DFT results

Cu$_{8}$Cd$_{15}$BeIn$_{8}$S$_{32}$ (space group P$\bar{4}$) was studied in r2SCANh, where its volume equals 23 Å³/atom.

Ir$_{8}$Ge$_{7}$B (space group Pm) was studied in DFT (r2SCAN), where its volume equals 15 Å³/atom.

Within DFT (r2SCAN), Be$_{13}$Sb (space group Fm$\bar{3}$c) is found to have a volume of 10 Å³/atom.

AcGe$_{2}$ (space group Cmmm) was studied in DFT (r2SCAN), where its volume equals 26 Å³/atom.